First-principles data

Cu₂LaZn₂ (space group I4/mmm, #139) | HSE06 | N(E) within ~0.2 eV of EF: 0.519 states/eV per atom
NaIrTe2 (space group P-3m1) | PBEsol | E_f: -0.5 eV per atom
CGeSi₁₀ (space group P3m1, #156), +1.5% isotropic strain within the (11-20) plane | GFN1-xTB (tight binding) | wavenumber of the lowest-lying optical phonon at the Brillouin zone centre (negative if imaginary): 43.34 1/cm
CLaNi₂Sb (space group Cmcm, #63) | MACE-MPA-0 (machine-learned potential) | wavenumber of the lowest-lying optical phonon at the Brillouin zone centre (negative if imaginary): 53.24 1/cm
Ag₂Ni (space group I4/mmm, #139) | AM05 | mean atomic volume: 14 Å3/atom
CdZnS2 (space group P3m1), +2% biaxial strain in the (0001) plane, other dimensions held | PBEsol (remark: without LO-TO splitting) | top zone-centre optical mode: 310 1/cm
Ag2LuBiTe4 (space group P2/m) | r2SCAN | E_f: -0.6 eV per atom
NbMo3 (space group P4/mmm) | r2SCAN | stiffness matrix element C33: 444.7 GPa | stiffness matrix element C44: 87.65 GPa | Voigt-Reuss-Hill Poisson ratio ν_VRH: 0.310 | polycrystalline longitudinal sound velocity: 6.342 km s⁻¹ | S-wave velocity of the polycrystalline material: 3.328 km s⁻¹ | Debye temperature (elastic): 437.9 K
RuNiSi2 (space group P4mm) | PET-OMat-S (machine-learned potential) | bulk modulus: 195 GPa
TiWGeSi3 (space group P4mm) | PBEsol | ρ(300 K): 17 uOhm cm
LaLuInF7 (space group Amm2) | r2SCAN+rVV10 | CBM effective mass: 1.04 mₑ
MgHfSiO5 (space group Cc) | MACE-MPA-0 (machine-learned potential) (remark: without LO-TO splitting) | top zone-centre optical mode: 953 1/cm
O₁₂PbSe₄Sn (space group P-1, #2) | MACE-MPA-0 (machine-learned potential) | mean atomic volume: 17 Å3/atom
RhCu5 (space group P2/m) | PBEsol | N(E) within ~0.4 eV of EF: 0.583 states/eV per atom
SC16 gallium monoarsenide, +2.25% isotropic strain within the (111) plane | BEEF-vdW | total energy per atom referenced to zero strain: 7.506 meV per atom | direction-averaged in-plane stress σip (positive for tension): 2.430 GPa
Ni3NCl2I (space group Pm) | r2SCAN (remark: doubtful) | wavenumber of the lowest-lying optical phonon at the Brillouin zone centre (negative if imaginary): 63.28 1/cm
RaBaSe2 (space group R-3m) | r2SCAN (remark: without LO-TO splitting) | top zone-centre optical mode: 134 1/cm
Cd₂HgTe₆Zn₃ (space group P3m1, #156) | PBEsol | wavenumber of the lowest-lying optical phonon at the Brillouin zone centre (negative if imaginary): 17.76 1/cm
KRbS (space group P6₃/mmc, #194) | LDA | mean atomic volume: 28 Å3/atom
Ge₄Pb₃Si₄Sn (space group P1, #1) | MACE-MPA-0 (machine-learned potential) | mean atomic volume: 27 Å3/atom
Zn3Se2S (space group Cmc21) | LDA | mean atomic volume: 21 Å3/atom
Al6C3TeS2 (space group C2) | r2SCAN | largest normal-mode wavenumber at the simulation cell's Brillouin-zone center: 699.1 1/cm | enthalpy of mixing ΔH_mix from the P-4m2 end members Al₂CS and Al₂CTe: 32.99 meV per atom
Nb₃P₄V (space group P3m1, #156) | PBEsol | bulk modulus: 186 GPa
AsBiCaMgSr (space group Cmc2₁, #36) | vdW-DF3-opt2 | orientationally averaged effective hole mass (harmonic average): 0.269 mₑ
Pd₂Si₃ (space group P6₃/mmc, #194) | r2SCAN | mean atomic volume: 16 Å3/atom
zirconium disulphide (space group P6₃mc, #186) | r2SCAN+D3(BJ) | mean atomic volume: 23 Å3/atom
CsKO₃Sn₂ (space group C2, #5) | PBEsol | S-wave velocity of the polycrystalline material: 1.662 km s⁻¹ | Debye temperature (elastic): 192.3 K
AlC₂Hf₄P (space group P-6m2, #187) | PBEsol | N(E) within ~0.2 eV of EF: 0.405 states/eV per atom | modulus of rigidity (Hill average): 112.7 GPa | Hill Young's modulus EH: 273.7 GPa | stiffness matrix element C11: 296.3 GPa | stiffness matrix element C12: 80.30 GPa | stiffness matrix element C13: 99.38 GPa
CrSi2 (space group P4/mmm) | r2SCAN+SOC (remark: not the ground state) | N(E) within ~0.2 eV of EF: 0.253 states/eV per atom | highest spin magnetic moment among all atomic sites: 1.926 μ_B | maximum absolute site-resolved orbital moment m_orb: 0.001 μ_B
Cr3Si-type Nb₃Si, uniaxially strained by -0.5% along [110] | PET-MAD-S 1.6 (machine-learned potential) | total energy per atom referenced to zero strain: 0.214 meV per atom | uniaxial stress σ (positive in tension): -0.850 GPa
CaLaO₆TaZn (space group Cm, #8) | HISS+SOC | mean atomic volume: 12 Å3/atom
brownmillerite C2A | LDA | mean atomic volume: 11 Å3/atom